HfS4Zr (C2/m, monoclinic), ultrathin sheet, 1L nanosheet
functional: HSE06@PBE
calculated band gap: 2.04 eV